First-principles data

Calculations on TiTa2VCr5 (No. 164) (compare: elements) with LDA yield a volume in the local-density approximation of 13.12 A^3/atom and a LDA-calculated formation enthalpy ΔHf at 0 K of -0.132 eV atom⁻¹.